Calculated properties

Ti$_4$W$_2$Ge$_5$ (Ibam) was studied in r²SCAN, where its unscreened plasma energy of free electrons equals 2.39 eV, its least unscreened plasma energy over polarisations equals 1.84 eV, its lowest plasmon equals 19.84 eV, its sunlight absorbed by an opaque piece equals 45 %, its daylight through a 10 nm film equals 24 % and its width of hyperbolic range equals 0.00 eV.
Within r²SCAN, Mg$_3$PdCu$_2$ (P$\bar{3}$m1) is found to have a unscreened plasma energy of free electrons of 7.92 eV, a least unscreened plasma energy over polarisations of 7.71 eV, a lowest plasmon of 8.87 eV, a plasmonic quality −ε1/ε2 at 633 nm of 1.1, a sunlight absorbed by an opaque piece of 19 % and a daylight through a 10 nm film of 31 %.